First-principles data

When Mo₈NbW (No. 2) is calculated with PET-OMat-S (machine-learned potential), the Voigt–Reuss–Hill shear modulus is 108.5 GPa, the E_Hill is 283.8 GPa, the polycrystalline Poisson's ratio ν (Hill average) is 0.307, the polycrystalline longitudinal sound velocity is 6.009 km/s, the aggregate shear-wave velocity V_S is 3.169 km/s and the Debye characteristic temperature from elastic data is 418.2 K.